{"formula": "NbP", "sg": "F-43m, no. 216", "xc": "PET-OMAD-S (machine-learned potential)", "energy of formation [eV/atom]": -0.02}
{"formula": "cubic perovskite BaNbO3", "xc": "vdW-DF-cx", "energy of formation [eV/atom]": -3.01}
{"formula": "SrHg2Si2", "sg": "I4/mmm, no. 139", "xc": "r²SCAN+D4", "remark": "doubtful: it includes the strain energy of another functional's geometry", "energy of formation [eV/atom]": -0.20}
{"formula": "Ga6PAs3Sb2", "sg": "Cm, no. 8", "xc": "PET-OMAD-S (machine-learned potential)", "energy of formation [eV/atom]": -0.01}